{"formula": "SrBe2N2", "sg": "I4/mcm", "xc": "DFT (r2SCAN)", "calculated direct gap E_g^dir [eV]": 2.46}